Simulation summary

M-phase (P21/c) HfO<sub>2</sub> (001) film with 6 layers of metal ions and vacuum on both sides, La,F co-doped 2×1 cell, 1 La on Hf and 1 F on O per 53 Å² cell, bare, dopants in the middle layers
functional: r²SCAN+rVV10
remark: not checked against measurements
average ECN of La: 6.8
average La bond length: 2.346 Å
average Bader charge on the lanthanum atoms: 2.17 e
average number of cations coordinated to F: 3
average F bond length: 2.220 Å
average Bader charge on the fluorine atoms: -0.79 e

isolated slab with 6 metal-atom layers built from bulk ferroelectric Pca21 Hf<sub>0.5</sub>Zr<sub>0.5</sub>O<sub>2</sub> in the (001) orientation, polar axis c, Hf and Zr in alternate planes, 1×2 cell, with 2 × (OH⁻ added on the positive face and H⁺ added on the negative face), doped with 1 La for Hf and 1 F for O per 53 Å² cell, dopants in the outermost cation layer at the polarization's negative face
functional: r²SCAN+rVV10
remark: not checked against measurements
average ECN of La: 4.8
average La bond length: 2.372 Å
average Bader charge on the lanthanum atoms: 2.20 e
average number of cations coordinated to F: 2
average F bond length: 2.450 Å
average Bader charge on the fluorine atoms: -0.79 e